Calculated properties

Compound & Space group & Case & Functional & Remark & Result \\
\hline
SnSSe & - & neutral S vacancy (VS) in a sheet, supercell of 36 atoms & HSE06@PBE & doubtful & E_vac − E_CBM 5.05 eV \\
PdPb₂ & I4/mcm & Zn atom occupying a Pd lattice site (ZnPd), on 1 of 8 sublattice sites & DFT-PBE & - & energy of substitution 0.53 eV \\